compound & method & minimum adsorbate–surface Nb–Si distance [Å] & shortest bond between an Nb atom of the adsorbate and an Nb atom of the surface [Å] & Nb–F bond length in the adsorbate [Å] \\
\hline
surface-bound NbF on silicon-terminated NbSi$_2$(10$\bar{1}$2) & rev-vdW-DF2 & 2.56 & 3.20 & 1.90 \\